Q: What does PBEsol give for Si: silicon with 3 H added and 1 Si removed, in charge state +1, structure cb5344?
A: The net change in energy since the start is -1.32 eV.